Computed values

With DFT-HSE06, we obtain for a neutral Te vacancy in a sheet of Sn2S3Te (36-atom cell, from the pure elements) (remark: doubtful: it includes the strain energy of another functional's geometry) a formation enthalpy of 1.64 eV. With DFT-HSE06, we obtain for substitutional Ag on the Zn site (Ag_Zn) (site 2 of 3) in ordered Mg0.5Zn0.5O (Pmm2, No. 25) (substitution level 1/8) a theoretical largest Eg near the Fermi energy of 1.916 eV, a theoretical energy gap between occupied and unoccupied states of 0.069 eV, a total spin moment ms of the cell of 1 μB and a highest spin magnetic moment among all atomic sites of 0.285 μB. Experimentally, Mg0.5Zn0.5O (alloy) has a band gap of 4.5 eV (film, metastable solid solution).